Calculated properties

[M06-SX] CdPb2SeTe2 in P3m1, #156, neutral Te vacancy (next to 3 Cd and 3 Pb), 24-atom cell: calculated widest band gap in the vicinity of the Fermi level = 0.636 eV, calculated HOMO-LUMO energy gap ΔEHL = 0.290 eV
[r²SCAN] CuGe2MnSr(100) slab in I-4m2, #119, 6.3 Å film: vacuum work function = 3.6 eV
[GGA-PBEsol] CrMn4Nb5 in P4/mmm, #123: mean density of states in a window of roughly ±0.2 eV centred on EF = 0.612 states/eV per atom, degree of spin polarisation around EF = -7.83 %, largest single-site spin moment (m_max) = 0.246 Bohr magnetons
[PBEsol+DMFT] NaLiMnI2Br2 in C2: highest long-lived on-site d-electron moment in the paramagnetic (PM) phase = 4.857 Bohr magnetons, maximum instantaneous local moment of a d shell = 4.872 Bohr magnetons
[r²SCAN] Mg4PdZn2(0001) slab in R-3m, #166, 14.4 Å film: specific surface energy = 0.8 J m-2
[r²SCAN] In2SbSe(110) slab in P4/mmm, #123, 8.9 Å film: specific surface energy = 0.3 J m-2
[MS-B86bl] rhombohedral Sb (remark: doubtful): mean density of states in a window of roughly ±0.4 eV centred on EF = 0.273 states/eV per atom
[HSE06+D3] InSb5Se4Te5 in Cm, #8, 2D form, 1 layer (remark: doubtful): E_vac − E_CBM = 4.3 eV
[HSE] ZrTiCu in P4/nmm, (100) surface, 4.6 Å film: calculated E_gap = 0.0 eV
[r²SCAN] Cu2HfSn4Zr in P4mm, #99, Y substituting for Zr, 1 in 4: mean density of states in a window of roughly ±0.4 eV centred on EF = 0.395 states/eV per atom
[TASK] PdSbSr in P-6m2, #187: mean density of states in a window of roughly ±0.2 eV centred on EF = 0.466 states/eV per atom, mean Fermi velocity ⟨vF⟩ = 6.637 10⁵ m/s
[r2SCAN+rVV10+SOC] HfS4Se4Sn3 in Cm, #8, 2D form, 1 layer (remark: doubtful: it includes the strain energy of another functional's geometry): enthalpy of formation = -0.7 eV atom⁻¹
[HISS] FeIr2Ni8(100) slab in C2/m, #12, 12.3 Å film: largest single-site spin moment (m_max) = 3.334 Bohr magnetons
[GGA-PBEsol] Cd4MgSe5(010) slab in Cm, #8, 6.4 Å film: calculated E_gap = 1.7 eV
[GGA-PBEsol] InLaScZn in P4_2/mmc, #131: enthalpy of formation = -0.3 eV atom⁻¹
[r²SCAN] Au3Ga6Sr2(10-10) slab in P-62m, #189, 20.3 Å film: mean density of states in a window of roughly ±0.2 eV centred on EF = 0.376 states/eV per atom
[HSE] Ga3RhSr in I4mm, #107: mean density of states in a window of roughly ±0.4 eV centred on EF = 0.414 states/eV per atom
[HSE] Ti3FeAl3Si2 in P-62m, V substituting for Ti, 11.1% V (remark: doubtful: the average over energy may be far from the value at the Fermi level itself, and can even change the other way): mean density of states in a window of roughly ±0.4 eV centred on EF = 0.468 states/eV per atom
[r2SCAN+rVV10] Mg3CdZn2S6 in R3m, neutral Zn vacancy (site 1 of 2), 48-atom cell: M_tot per cell = 1.97 Bohr magnetons, largest single-site spin moment (m_max) = 0.421 Bohr magnetons
[HSE] MoTa2Ti(010) slab in Immm, #71, 4.6 Å film: calculated E_gap = 0.0 eV
[GGA-PBEsol] Ir3La8(0001) slab in R-3, #148, 8.1 Å film: specific surface energy = 0.8 J m-2
[r²SCAN] PbRh6Sn in Cmmm, #65: enthalpy of formation = -0.1 eV atom⁻¹
[GGA-PBEsol] MnPd5As in P4/mmm: mean density of states in a window of roughly ±0.4 eV centred on EF = 0.341 states/eV per atom, degree of spin polarisation around EF = 36.99 %, largest single-site spin moment (m_max) = 4.019 Bohr magnetons
[HSE] Pd2W in Immm, #71, neutral antisite Pd on the W sublattice, 27-atom cell, Pd-rich (remark: doubtful: it includes the strain energy of another functional's geometry): formation energy = -0.2 eV